Simulation summary

We ran r²SCAN + Landauer transport on the Σ9 (114)[1-10] symmetric tilt grain boundary in rock-salt TaC (remark: this method missed its lab check on pure metals' clean boundaries; may not be converged) and found that its resistance-area product is 1.73 fΩ m², its electron reflection coefficient R (mean) is 64.2 % and its specific Landauer conductance (per unit area) is 0.3713 ×10¹⁵ S/m². We ran r²SCAN+rVV10 on adsorbed Pt cluster of size n = 5 on Ru(0001) (lowest-energy 3D or upright configuration) and found that its smallest Pt-Pt separation within the cluster is 2.63 Å, its shortest adsorbate–Ru(surface) distance is 2.54 Å, its Bader net charge on the supported cluster (positive = electron-deficient) is -1.15 e, its cluster net spin magnetic moment from Hirshfeld analysis is 0.0 μ_B and its adhesion energy from a single-point free-cluster reference at the supported geometry (positive if bound) is 13.85 eV. When the gas-phase ion-pair formation e⁻ + InMe2(CH2tBu) → InMe(CH2tBu)⁺ + CH3⁻ + e⁻ is calculated with B2GP-PLYP-D3(BJ)//ωB97X-D3(BJ) (remark: not checked against measurements), the 0 K thermochemical limit for the reaction is 8.16 eV. We ran rev-vdW-DF2 on the reaction Ni(acac)* + H* → Ni* + Hacac* on Ni/Si-terminated NiSi(111) (Hacac: acetylacetone (enol), acac: acetylacetonate) (remark: the barrier may be far too high, as the path may not begin at the reactant's lowest pose) and found that its length of the breaking Ni-O bond in the transition state is 2.97 Å, its O-H bond length in the transition state (forming bond) is 1.37 Å, its imaginary frequency of the transition state (magnitude, rigid slab) is 672 cm⁻¹, its Bader charge on the adsorbate in the transition state (net) is -1.03 e and its ΔZPE‡ (forward) is -0.09 eV.